r²SCAN predicts that Ti2RuPt (P4/mmm, tetragonal) has a reflectance at 450 nm of 50 %, a reflectance at 550 nm of 48 %, a reflectance at 633 nm of 52 % and a reflectance at 650 nm of 53 %.
r²SCAN+U+rVV10 predicts that TlMnInCl4 (P2_1/m, monoclinic) has a paramagnetic Curie temperature θ_p of -5.0 K.
r²SCAN+U gives KY2MnO5 (Immm, orthorhombic) a volume of 13.5 A^3/atom.
r²SCAN gives PrZn5 (P6/mmm) an interband ε_2 at 3 eV of 21 and an interband ε_2 at 5 eV of 6.8.